{"formula": "Li2In", "sg": "Cmcm", "xc": "linear response in PBEsol", "electron-phonon coupling constant λ": 0.39}
{"formula": "β-MgPd3", "xc": "linear response in PBEsol", "electron-phonon coupling constant λ": 0.29}
{"formula": "Nb2Se", "sg": "P4/nmm", "xc": "linear response in PBEsol", "electron-phonon coupling constant λ": 0.67}
{"formula": "NaTl-type LiCd", "sg": "Fd-3m", "xc": "linear response in PBEsol", "electron-phonon coupling constant λ": 0.40}
{"formula": "Li2SrAl", "sg": "Fm-3m", "xc": "linear response in PBEsol", "electron-phonon coupling constant λ": 0.72}
{"formula": "MgZnGa6", "sg": "Fm-3m", "xc": "linear response in PBEsol", "electron-phonon coupling constant λ": 0.92}
{"formula": "CsCl-type LiPd", "sg": "Pm-3m", "xc": "linear response in PBEsol", "electron-phonon coupling constant λ": 0.14}
{"formula": "Zr4N3H", "sg": "Pm-3m", "xc": "linear response in PBEsol", "electron-phonon coupling constant λ": 0.68}
{"formula": "CuPSe3", "sg": "P-31m", "xc": "linear response in PBEsol", "electron-phonon coupling constant λ": 1.22}
{"formula": "HfReTc", "sg": "Imma", "xc": "linear response in PBEsol", "electron-phonon coupling constant λ": 1.25}
{"formula": "Rh2H3", "sg": "P-4m2", "xc": "linear response in PBEsol", "electron-phonon coupling constant λ": 0.51}
{"formula": "ScOs2Si2", "sg": "I4/mmm", "xc": "linear response in PBEsol", "electron-phonon coupling constant λ": 0.43}
{"formula": "Li2AuGe", "sg": "F-43m", "xc": "linear response in PBEsol", "electron-phonon coupling constant λ": 0.48}
{"formula": "Na2Au3Si", "sg": "R-3m", "xc": "linear response in PBEsol", "electron-phonon coupling constant λ": 0.48}
{"formula": "Ba5Ga5Bi", "sg": "P-6m2", "xc": "linear response in PBEsol", "electron-phonon coupling constant λ": 0.27}
{"formula": "ZrTcGa", "sg": "Imma", "xc": "linear response in PBEsol", "electron-phonon coupling constant λ": 0.46}
{"formula": "Ti2TcIn", "sg": "P4/mmm", "xc": "linear response in r2SCAN", "electron-phonon coupling constant λ": 0.19}
{"formula": "Hf2Zn", "sg": "I4/mmm", "xc": "linear response in PBEsol", "electron-phonon coupling constant λ": 0.47}
{"formula": "Sc3PbN", "sg": "Pm-3m", "xc": "linear response in PBEsol", "electron-phonon coupling constant λ": 0.43}
{"formula": "Zr2RhH2", "sg": "I4/mmm", "xc": "linear response in PBEsol", "electron-phonon coupling constant λ": 0.68}
{"formula": "Nb7Ru", "sg": "Im-3m", "xc": "linear response in PBEsol", "electron-phonon coupling constant λ": 0.60}
{"formula": "BiPdTe", "sg": "P3m1", "xc": "linear response in PBEsol", "electron-phonon coupling constant λ": 0.75}
{"formula": "Ca2Co2AlC", "sg": "Immm", "xc": "linear response in PBEsol", "electron-phonon coupling constant λ": 0.78}
{"formula": "Rh3InSnSe2", "sg": "R-3m", "xc": "linear response in PBEsol", "electron-phonon coupling constant λ": 0.27}
{"formula": "Tc2Be", "sg": "I4/mcm", "xc": "linear response in PBEsol", "electron-phonon coupling constant λ": 0.49}
{"formula": "C15 NbBe2", "xc": "linear response in PBEsol", "electron-phonon coupling constant λ": 0.33}
{"formula": "ReTc", "sg": "Pmma", "xc": "linear response in PBEsol", "electron-phonon coupling constant λ": 0.82}
{"formula": "La2Th", "sg": "R-3m", "xc": "linear response in PBEsol", "electron-phonon coupling constant λ": 0.91}
{"formula": "Li2RhIn", "sg": "F-43m", "xc": "linear response in r2SCAN", "electron-phonon coupling constant λ": 0.27}
{"formula": "Rh2IrO6", "sg": "C2/m", "xc": "linear response in PBEsol", "electron-phonon coupling constant λ": 0.16}
{"formula": "Sr2PtGa", "sg": "R3m", "xc": "linear response in PBEsol", "electron-phonon coupling constant λ": 0.38}
{"formula": "Ca", "sg": "P63/mmc", "xc": "linear response in PBEsol", "electron-phonon coupling constant λ": 0.16}